First-principles data

DD-PBE0 on HSE06 geometries run on polar orthorhombic HfO2 (space group Pca21, #29), O_i, charge +1, spin 1/2, about C1 symmetry (remark: this charge is never the stable one; the electron may be partly the host's own) finished: total hafnium spin population = -0.01 electrons, total oxygen spin population = 1.01 electrons